First-principles data

Q: What does DFT-r2SCAN give for Mn on In's site at the P core of the perfect 60° dislocation in InP (F-43m) (Burgers vector 1/2⟨110⟩, line along ⟨110⟩, glide plane (111), core structure: glide set, with a 5/7 ring and a single period, one defect per 16.7 Å of line)?
A: The distance between manganese and its closest atom in the bulk, charge -1 is 2.46 Å, the net charge on the manganese atom from Löwdin population analysis, for the bulk defect with total charge -1 is 1.09 e and the m_Hirshfeld(Mn) in the bulk, q = -1 is 4.35 μ_B.